First-principles data

* C1 Ge1 Sn2 (P3m1), (11-20) face, 5.9 Å thin film: LDA surface formation energy 0.55 J/m^2